| Formula | Symmetry | System | Functional | Remark | Result |
|---|---|---|---|---|---|
| NbCsN2 | Fd-3m | - | HSE06 | - | energy at which optical absorption first reaches 10 per micrometre 2.845 eV; 589 nm reflectivity 20.22 %; n(589 nm) 2.634; n(193 nm) 2.030; k at 193 nm 0.552 |
| Pd13Ti3 | P-6m2 | - | MACE-MPA-0 (machine-learned potential) | - | bulk elastic modulus 171 GPa |
| Cu2AlBS4 | P1 | - | PBEsol | - | electron effective mass m* 0.48 m0 |
| AlNiCl6 | C2/m | +1.5% biaxial strain parallel to (100) | r2SCAN+rVV10 | - | magnetization M 0.12 μB/atom |
| Sc4RuCo | I422 | - | SevenNet-l3i5 (machine-learned potential) | - | V/N 19.7 Å3/atom |
| Bi2Zn | P-3m1 | - | HSE06 | doubtful: the cells may differ in a second way, such as a distortion that only some of them made, so their differences needn't come from the stated change | electronic density of states near the Fermi level (within about 0.2 eV) 0.305 states/eV per atom |
| ordered CsPbI0.75Cl2.25 | Pm | +3% biaxial strain parallel to (100) | HSE06 | - | electron effective mass m* 0.83 m0 |
| MgSrGe4 | P6/mmm | - | PET-OMat-S (machine-learned potential) | without LO-TO splitting | top zone-centre optical mode 222 1/cm |
| Pb2CaS3 | I4/mmm | - | HSEsol | - | computed E_g (direct) 1.528 eV; harmonic mean of the directional hole effective masses 0.200 m0 |
| Ru3CoCu6Al2 | Cm | +4.5% uniaxial strain along [010], other dimensions held | PBEsol | - | electronic density of states near the Fermi level (within about 0.4 eV) 0.735 states/eV per atom; spin polarization ratio near the Fermi energy -21.68 %; largest single-site spin moment (m_max) 1.661 μ_B; uniaxial stress (+ tensile, − compressive) 12.04 GPa |
| Ru2Sc4Li | R-3m | - | PET-OMat-S (machine-learned potential) | - | G_Hill 22.18 GPa; Young's modulus (Voigt–Reuss–Hill average) 61.24 GPa; elastic stiffness constant C11 108.8 GPa; elastic stiffness constant C12 66.62 GPa; elastic stiffness constant C13 77.43 GPa; elastic stiffness constant C33 110.2 GPa |
| Ag2MgSiSe4 | I-42m | - | PET-OMat-S (machine-learned potential) | - | bulk elastic modulus 48 GPa |
| RuLa3Mg | Pm-3m | - | r2SCAN | - | electronic density of states near the Fermi level (within about 0.2 eV) 0.915 states/eV per atom |
| Rb2CaSe2O8 | R-3m | - | r2SCAN | - | V/N 15.6 Å3/atom |
| MoPt2Se5Te | Cm | -0.75% uniaxial strain along [010] | optPBE-vdW | - | V/N 24.3 Å3/atom |
| NaMnO2 | P2/c | -1.5% uniaxial strain along [001] | PBEsol | - | magnetization M 0.00 μB/atom |
| Te4As3PO2 | Cm | - | MACE-MPA-0+D3(BJ) (machine-learned potential) | - | formation energy from the elements -0.25 eV/atom |
| AlAgMg2 | P63/mmc | - | HSE06 | - | computed bandgap 0.00 eV |
| ZnAuBa | Cmcm | - | PBEsol | - | bulk elastic modulus 45 GPa |
| LaLi3As2 | P-3m1 | - | GW (G0W0@HSE06) | - | computed E_g (direct) 1.542 eV |
| CdK2GeO4 | I-4 | - | LDA | doubtful | harmonic mean of the directional hole effective masses 5.174 m0 |
| YTaGa | P4/nmm | - | PBEsol | without LO-TO splitting | top zone-centre optical mode 206 1/cm |
| ZnGeN2 | R-3m | - | rSCAN | doubtful: it includes the strain energy of another functional's geometry | formation energy from the elements 0.70 eV/atom |
| Al8Cu | I4/mmm | (001) biaxial strain, ε_∥ = +2%, ε_⊥ = 0 | r2SCAN+rVV10 | doubtful | strain energy per atom 9.118 meV per atom |